DFT results

Task: estimate the r2SCAN+U, Reuss's bound at 300 K result for Ca3Fe2Si3O12 garnet.
Answer: bulk modulus 148 GPa
When it is measured, the bulk modulus is 157 GPa (andradite garnet, adiabatic).